formula	space group	system	experiment	method	remark	valence band maximum below the vacuum level [eV]
BaPr<sub>2</sub>MnS<sub>5</sub>(001) slab	No. 140	terminated by a half layer of BaMn over 2 S, from the bulk band edges	-	r2SCAN	4f levels left out	3.6
GaAl<sub>3</sub>N<sub>4</sub>(110) slab	No. 215	terminated by GaAlN<sub>2</sub> over Al<sub>2</sub>N<sub>2</sub>, from the bulk band edges	-	HSE06	-	6.9
SrCaF<sub>4</sub>(0001) slab	No. 166	terminated by F over Sr, from the bulk band edges	-	r2SCAN	-	8.2
Bi2O2(SO4)	C2/c	(110) surface, ending in O (out of 5 O) over O (out of OS), S (out of OS), 4 O (out of 5 O) and Bi, from the bulk band edges	-	r2SCAN	-	7.7
SbS2	C2/m	(31-1) surface, ending in S over Sb, from the bulk band edges	-	r²SCAN+rVV10	-	5.3
MgMnGe<sub>2</sub>O<sub>6</sub>(110) slab	No. 15	terminated by O over Mn, from the bulk band edges	-	r²SCAN+U	-	5.9
Ba<sub>2</sub>HfS<sub>4</sub>(001) slab	No. 139	terminated by S over Ba, from the bulk band edges	-	r²SCAN+rVV10	-	4.6
Mg<sub>3</sub>ZnO<sub>4</sub>(111) slab	No. 123	terminated by a half layer of ZnO over MgO, from the bulk band edges	-	r2SCAN	-	4.8
β-K<sub>2</sub>CrO<sub>4</sub>(010) slab	-	terminated by O over K<sub>2</sub>CrO<sub>2</sub>, from the bulk band edges	-	HSE06	-	7.6
BaUTiO<sub>6</sub>(100) slab	No. 14	terminated by Ba over O, from the bulk band edges	-	HSE06	-	6.3
Lu<sub>2</sub>WO<sub>6</sub>(001) slab	No. 13	terminated by a half layer of Lu over 2 O, from the bulk band edges	-	r2SCAN	-	6.5
YCu<sub>2</sub>O<sub>4</sub>(101) slab	No. 88	terminated by O over YO, from the bulk band edges	-	r2SCAN	-	4.9
Sr<sub>3</sub>Lu<sub>2</sub>O<sub>6</sub>(103) slab	No. 139	terminated by Sr over 2 O, from the bulk band edges	-	r2SCAN	-	3.2
SnGeS<sub>3</sub>(010) slab	No. 14	terminated by S over Sn, from the bulk band edges	-	HSE06	-	5.9
zincblende CdS(100) slab	-	terminated by a half layer of Cd over S, from the bulk band edges	CdS (P63mc): ionisation energy 7.21 eV	HSE06	-	6.2
normal spinel MgGa<sub>2</sub>O<sub>4</sub>(100) slab	-	terminated by a half layer of Mg over 2 O, from the bulk band edges	-	HSE06	-	7.7
MgCdGe<sub>2</sub>As<sub>4</sub>(001) slab	No. 82	terminated by a half layer of CdGe over 2 As, from the bulk band edges	-	HSE06	-	5.2
SnNb(PO<sub>4</sub>)<sub>3</sub>(11-20) slab	No. 161	terminated by 4 O over P and 2 P, from the bulk band edges	-	r2SCAN	-	10.8
alpha-cristobalite GeO<sub>2</sub>(001) slab	-	terminated by O over Ge, from the bulk band edges	-	HSE06	-	11.1
Ba<sub>3</sub>HfSn<sub>2</sub>O<sub>9</sub>(01-12) slab	No. 164	terminated by a half layer of O over BaSnO, 2 O and BaHfO, from the bulk band edges	-	r2SCAN	-	6.0
Sr<sub>2</sub>Mn<sub>2</sub>SnO<sub>8</sub>(110) slab	No. 12	terminated by O over O and Sr, from the bulk band edges	-	r²SCAN+U	-	5.3
KNaGdNbO<sub>5</sub>(101) slab	No. 129	terminated by a half layer of Na over 2 O, from the bulk band edges	-	HSE06	-	5.0
CaB3O3(OH)5·H2O	P-1	(010) surface, ending in H (out of O2H) over H, 2 O (out of O2H) and H, from the bulk band edges	-	r²SCAN+rVV10	-	6.3
ZnSnAsP	I212121	(011) surface, ending in half a plane of As over Zn, from the bulk band edges	-	r2SCAN	-	4.7